Formula  Space group  Case  Method  Remark  Result
gaseous BCl(NH2)2  -  -  PBE0-D3(BJ)  -  B-Cl distance (centre to ligand) 1.789 Å; B-N distance (centre to ligand) 1.404 Å; intrinsic atomic orbital charge on the central B 0.37 e; Bader charge on the central B 2.22 e
CH3CH2CH2CH2(ads) → CH3CH2CH2CH(ads) + H(ads) on TiN(100) with mixed N/Ti termination  -  -  harmonic transition-state theory on r2SCAN+rVV10//rev-vdW-DF2  the same calculation in rev-vdW-DF2 missed its lab check on barriers  log10 of the forward rate constant in s⁻¹ (200 °C) -9.6; log10 of the forward rate constant in s⁻¹ (300 °C) -5.8; log10 of the forward rate constant in s⁻¹ (400 °C) -3.0; log10 of the backward rate constant in s⁻¹ (300 °C, per site at unit coverages) 6.1
pristine Mo(110)  -  reaction Ru(tmm)(CO)3 → C7H5O3Ru* + H* (by C-H scission; Ru(tmm)(CO)3 = tricarbonyl(trimethylenemethane)ruthenium) at a full inhibitor layer of pyridine (bound by pyridine → C5H4N* + ½ H2; 4.6 per nm²), surface cell area 1.54 nm², p = 10 Pa  transition-state theory on rev-vdW-DF2//r2SCAN+rVV10  not checked against measurements; with estimated vibrations  Arrhenius activation energy of the reaction from the adsorbed state (250 °C) 2.18 eV; log10 of the rate constant of the reaction from the adsorbed state in s⁻¹ (250 °C) -10.4; log10 of the reverse rate constant in s⁻¹ (250 °C) 2.4; log10 of the reaction probability per collision (250 °C) -25.0
bare Ru(0001) surface  -  surface Ru atom (bonded to H and 9 Ru; level with the adsorbate-free surface's top heavy atom; one of 3 alike) beside reacted W(NtBu)2(NMe2)2 (split into C10H24N3W (on Ru) and C2H6N (on Ru)), surface coverage 0.63 nm⁻²  PBEsol ΔSCF on r2SCAN+rVV10 geometries  its lab check passed, but had no case like this; other products may be lower  core-level Ru 3d5/2 binding energy (from the Fermi level, calibrated to one measured line) 279.67 eV; core-level Ru 3d5/2 binding-energy shift (relative to the substrate's own line) -0.32 eV
Pt(CH3)3* → Pt(CH3)2* + CH3* on Pt(111)  -  -  r2SCAN+rVV10//rev-vdW-DF2  this method puts whole depositions too far uphill  reaction energy (each species adsorbed separately) -0.26 eV
gas-phase protolysis Mo(CH2CHCH2)Cp(CO)2 + CH3OH → Mo(CH3O)Cp(CO)2 + CH3CHCH2  -  -  ωB97X-D3(BJ)  -  activation entropy at 298 K and 1 bar (from separated reactants, singlet path) -165.2 J/(mol K); zero-point contribution to the activation enthalpy (from separated reactants, singlet path) -9.6 kJ/mol
adsorbed CH2N on the Mo–Si-terminated t-MoSi2(110) surface (t = tetragonal)  -  -  rev-vdW-DF2  -  shortest bond from adsorbate C to surface Mo 2.28 Å; shortest bond from adsorbate N to surface Si 1.86 Å; shortest bond from adsorbate N to surface Mo 2.22 Å; C-H bond length within the adsorbate 1.09 Å; C-N bond length within the adsorbate 1.40 Å
polar orthorhombic (Pca21) ZrO2 with Lu on 12.5% of the cation sites and compensating vacancies on 3.12% of the O sites  -  0 GPa, Zr28Lu4O62 quasirandom supercell, single configuration, single domain, 1-axis on the long axis, 3-axis on the polarization vector as defined from cubic fluorite  DFT (PBEsol)  not checked against measurements; uncertain, as one strain is very soft  piezoelectric constant d31 3.0 pm/V; piezoelectric constant d32 -4.1 pm/V; piezoelectric constant d15 0.4 pm/V; piezoelectric constant d24 20.2 pm/V
dehydrated a-SiO2 (strained, exposed Si sites, 1.4 free OH nm⁻²)  -  Cl atom (in Cl3Hf; bonded to Hf; one of 3 alike) of reacted HfCl4 (split into Cl3Hf (on O) and Cl (on Si)), surface coverage 0.69 nm⁻²  HSE06 ΔSCF on r2SCAN+rVV10 geometries  its lab check passed, but had no case like this; one small patch, and a learned potential made the glass; the surface is metastable, as it has a lower form; other products may be lower  core-level Cl 2p3/2 binding energy (from the vacuum level of the adsorbate-free surface, calibrated to one measured line) 205.42 eV
PtF* + H* → Pt* + HF* on the Si-terminated PtSi(011) surface (lattice parameters b < a < c)  -  -  rev-vdW-DF2  -  Pt-F distance in the transition state (breaking bond) 2.08 Å; F-H distance in the transition state (forming bond) 1.47 Å; magnitude of the transition state's imaginary frequency (rigid slab) 379 cm-1; net Bader charge on the adsorbate in the transition state -0.89 e; zero-point correction to the forward barrier -0.08 eV
gaseous Zn(NMe2)  -  name: (dimethylamido)zinc  PBE0-D3(BJ)//ωB97X-D3(BJ)  not checked against measurements  vertical ionization energy 7.40 eV; adiabatic ionization energy 7.14 eV; vertical electron affinity 1.14 eV; adiabatic electron affinity 1.35 eV; anion vertical detachment energy 1.53 eV
SiF(ads) + H(ads) → HF(ads) + Si(ads) on Si-terminated Mo3Si(110)  -  -  RPBE//rev-vdW-DF2  not checked against measurements  reaction energy (each species adsorbed separately) 0.91 eV
Al0.5Ga0.5As(110) surface without adsorbates  -  reaction PH3(g) → PH2* + H* (dissociative adsorption; PH2 goes to the Ga atom and H to the As atom) at two bonded surface atoms (bare Ga and bare As), slab model with a 1.36 nm² lateral cell  r2SCAN+rVV10  not checked against measurements; one random arrangement of the alloy  adsorption energy before reaction (negative if bound) -0.83 eV; reaction energy (from the separated reactants to the product) -0.54 eV
formation of SiI* and an adsorbed iodine atom from SiI2* on silicon-terminated C49-type TiSi2(021) (Miller indices for a < c < b)  -  -  r2SCAN+rVV10//rev-vdW-DF2  not checked against measurements; an adsorbate has partly split  reaction energy (each species adsorbed separately) -1.04 eV
tetragonal (P42/nmc) HfO2 with Gd on 6.25% of the cation sites and compensating vacancies on 1.56% of the O sites  -  clamped to the polar phase's (001) plane at -1% biaxial strain, in its own lowest orientation, one quasi-random Hf30Gd2O63 cell  DFT (PBEsol)  not checked against measurements  shortest edge of the pseudocubic cell 4.986 Å; middle edge of the pseudocubic cell 5.096 Å; longest edge of the pseudocubic cell 5.194 Å
reaction ZrBr(g) → Zr(g) + Br(g)  -  -  B2GP-PLYP-D3(BJ)//ωB97X-D3(BJ)  not checked against measurements; includes a large, rough spin-orbit shift; a ground state's spin is unsure; an atom's spin-orbit lowering may be too small  bond dissociation energy at 0 K 4.02 eV
IrCl(CO)2* → IrCl(CO)* + CO* step on the Si-terminated IrSi(011) surface, indexed with b < a < c  -  -  rev-vdW-DF2  this method puts whole depositions too far uphill  reaction energy (each species adsorbed separately) 0.07 eV
gaseous RhCl(NH2)⁺  -  triplet, cation of: amidochlororhodium  r2SCAN-D4//ωB97X-D3(BJ)  -  electronic energy of the quintet relative to the triplet 0.40 eV
amorphous In-Zn mixed oxide with a molar In-to-Zn ratio of 1:3  -  In atom (bonded to 6 O; 3.08 Å from the defect) at interstitial H (charge -1; as H on metal; nearest metals In at 2.0 Å, In at 2.1 Å, Zn at 2.4 Å, Zn at 2.6 Å and Zn at 2.7 Å)  DFT (r2SCAN)  not checked against measurements; a learned potential made the glass; usually not the lowest form at this charge; without the cell's charged background, about 0.2 eV higher per unit of positive charge; with the core hole its sign may differ  initial-state In 1s binding-energy shift (relative to its element's mean in the defect-free film) -0.14 eV; initial-state In 1s binding-energy shift (relative to the same atom without the defect) -0.01 eV
gaseous BH2(NEt2)  -  name: (diethylamino)borane  ωB97X-D3(BJ)  -  Hirshfeld charge on the B atom 0.10 e; Hirshfeld charge on each lone H on the central B -0.07 e; Hirshfeld charge on the diethylamido ligand 0.05 e
one Cu atom on free-standing monolayer GaS with one S vacancy in the upper face  -  -  r2SCAN+rVV10  this method missed its lab check  binding energy (at its deepest site, against the free atom, positive if bound) 3.12 eV; energy relative to the free atom (at the transition state for passing through) -1.30 eV; energy relative to bulk Cu (at its deepest site) 1.01 eV; energy relative to bulk Cu (at the transition state for passing through) 2.83 eV; energy relative to an adatom on the pristine sheet (at its deepest site) -2.10 eV; energy relative to an adatom on the pristine sheet (at the transition state for passing through) -0.28 eV
Cu atom dissolved interstitially in amorphous La2O3  -  ground-state site in each structural model, averaged over models  PBEsol on r2SCAN geometries  not checked against measurements; a learned potential made the glass; a charge between them is left out, as it didn't stay on the guest  transition level above valence band (+1/-1) 2.57 eV
4H-SiC  P6_3mc  O–C complex (O_i–C_i), 4H polytype, charge +2, Cs symmetry, local vibrational mode: the 5th highest of 6 found about its light atoms, mostly of atoms other than the defect's C and O, in a phonon gap  DFT (r2SCAN)  its lab check passed, but had no case like this; further local modes may be missing  harmonic wavenumber 702 cm-1; harmonic wavenumber (¹³C in place of ¹²C at a C 1.39 Å from the defect's C) 688 cm-1
O-vacancy defect in an a-In-Ga-O film composition of In:Ga = 1:5 (atomic)  -  -  DFT (r2SCAN)  a learned potential made the glass; not checked against measurements  standard deviation over samples of the long-range migration barrier from the deepest site (charge +2) 0.23 eV
diamond cubic Si  Fd-3m  Mn interstitial (Mn_i)  DFT (r2SCAN)  may be far off, from a poor partition  Bader charge of the Mn atom (defect charge +2) 0.82 e; Bader charge of the Mn atom (defect charge +1) 0.61 e; Bader charge of the Mn atom (defect charge 0) 0.46 e
the reaction Ni(PF3)4(g) + 2/3 Si3H8(g) → NiSi2(s) + 4 PF3(g) + 8/3 H2(g)  -  -  RPBE//rev-vdW-DF2  this method missed its lab check, putting depositions too far uphill  electronic reaction energy 0.36 eV; reaction free energy with each gas at 1 bar (200 °C) -3.12 eV; reaction free energy with each gas at 1 bar (300 °C) -3.76 eV; reaction free energy with each gas at 1 bar (400 °C) -4.40 eV
B on the Al site at the 180° domain boundary on the (21-30) plane in wurtzite AlN  -  wall: IDB*, kink spacing: 2½ cells, step: motion of these kinks, biaxial strain normal to polar axis: +2%, defect charge: 0, wall area per defect: 82 Å²  LDA on r2SCAN+rVV10 geometries  not checked against measurements  binding energy to the wall (positive if they attract) 0.120 eV; size of its energy difference between the two domains 0.001 eV
GeCl3Br → GeCl3 + Br (gas phase)  -  -  PBE0-D3(BJ)//ωB97X-D3(BJ)  not checked against measurements  bond dissociation energy at 0 K 3.15 eV
a-In–Ga–Zn–O with cation ratio In:Ga:Zn = 4:1:1  -  In atom (bonded to 5 O; to 6 O without the defect; 2.36 Å from the defect) at an O vacancy (charge +2; the missing O was bonded to 3 In and 1 Zn; nearest metals In at 2.3 Å, In at 2.4 Å, In at 2.4 Å, Zn at 2.7 Å and Ga at 3.6 Å)  DFT (r2SCAN)  such values missed their lab check, which had only other elements; a learned potential made the glass; includes a lasting rearrangement of the glass  quadrupole coupling C_Q of ¹¹⁵In -282 MHz; field-gradient asymmetry η 0.53
InGaZnO4  P2/m  vacancy of In, with its cations ordered, in its lowest form at each charge  HSEsol  not checked against measurements  lowest principal value of the elastic dipole (positive if it expands the crystal) (charge -3, Fermi level at the valence band top) -0.8 eV; middle principal value of the elastic dipole (positive if it expands the crystal) (charge -3, Fermi level at the valence band top) 2.7 eV; highest principal value of the elastic dipole (positive if it expands the crystal) (charge -3, Fermi level at the valence band top) 4.7 eV
rhombohedral potassium gold germanide K4Au7Ge2  R-3m  at the r2SCAN equilibrium geometry  r2SCAN + SOC + Boltzmann transport with a constant relaxation time  the same calculation in r2SCAN missed its lab check on Hall coefficients for a constant mean free path  ordinary weak-field Hall coefficient at 295 K (negative if electron-like) (field along a) -2.27 ×10⁻¹⁰ m³/C; ordinary weak-field Hall coefficient at 295 K (negative if electron-like) (field along c) -26.9 ×10⁻¹⁰ m³/C; ordinary weak-field Hall coefficient at 295 K (negative if electron-like) (averaged over directions) -10.5 ×10⁻¹⁰ m³/C
hexagonal vanadium silicide VSi2  P6_222  (0001) slab  r2SCAN+rVV10//rev-vdW-DF2  not checked against measurements  surface energy 2.36 J/m²